DFT results

1. Mn4Na3F12 in Im-3, No. 204: r2SCAN+U absolute value of eQV_zz/h at the manganese nucleus 9.75 MHz, highest NQR transition frequency for Mn 2.92 MHz, principal EFG component Vzz at the F site 7.88 ×10²¹ V/m², F-site field-gradient asymmetry parameter 0.19
2. NdTbO2CN2 in P3m1, No. 156: r2SCAN shifted to the HSE06 gap (remark: 4f levels left out) E_onset (direct absorption, α = 1/μm) 5.58 eV, computed absorption threshold measured from the band-gap energy 0.52 eV, E_onset (direct absorption, α = 10/μm) 5.86 eV, direct-transition absorption coefficient α(589 nm) 0.00 per μm, ideal solar cell efficiency for a 0.5 μm thick absorber with direct absorption only 0.0 %
3. Al2AgLa5 in I4/mcm, No. 140: r2SCAN logarithmic volume derivative of the magnetic moment -1.89, bulk modulus of elasticity 37.1 GPa
4. Ag3Au4Ga4 in P-1: r2SCAN unscreened Drude plasma energy 6.04 eV, minimum Drude plasma frequency over polarization directions 5.36 eV, energy of the lowest-lying plasmon 11.43 eV, −Re(ε)/Im(ε) at a wavelength of 633 nm 0.99, percentage of solar radiation absorbed by an opaque slab 23 %, visible light transmittance of a 10 nm film 21 %
5. La2B3Cl in P-6m2, No. 187: r2SCAN cell volume per atom 18.1 A^3/atom
6. Au12MnMg3 in P4/mmm, No. 123: r2SCAN largest sphere-integrated spin magnetic moment 4.40 Bohr magnetons
7. TiNiZn in P-62m: r2SCAN C_abs/V of a small sphere in water (400–700 nm) 13 μm²/μm³, C_abs/V of a small sphere in water (700–1350 nm) 4.6 μm²/μm³
8. Ta2FeBa3O9 in C2/m, No. 12: r2SCAN+U magnetic moment 0.00 Bohr magnetons per atom
9. FrBaVSe4 in P21/m: r2SCAN+rVV10 mean Bader atomic volume of francium 42.6 Å^3, mean Bader atomic volume of barium 27.4 Å^3, mean Bader atomic volume of vanadium 10.6 Å^3, mean Bader atomic volume of selenium 38.1 Å^3
10. Pu3KRb2O12 in R-3m, No. 166: r2SCAN magnetic moment 0.06 Bohr magnetons per atom
11. In5PtBa in P4/mmm, No. 123: r2SCAN reflectance (λ = 450 nm) 61 %, reflectance (λ = 550 nm) 67 %, reflectance (λ = 633 nm) 72 %, reflectance (λ = 650 nm) 72 %
12. ordered Cu2Se2.5S0.5 in Pmmn, No. 59: r2SCAN cell volume per atom 19.3 A^3/atom
13. Ba2CaP2O8 in C2/m, No. 12: r2SCAN electron effective mass along a direction 9° from [001] 0.65 mₑ, electron mass parallel to the b-axis 0.67 mₑ, electron eff. mass (9° off the (100) normal) 0.85 mₑ
14. H2S·2HF in P1: r2SCAN+rVV10 energy separation ΔE to the next valence band 1.86 eV
15. Zn4RuNb in F-43m, No. 216: r2SCAN enthalpy of formation -0.15 eV per atom
16. AlCu in Pmma, No. 51: r2SCAN absolute value of eQV_zz/h at the aluminum nucleus 1.47 MHz, highest NQR transition frequency for Al 0.409 MHz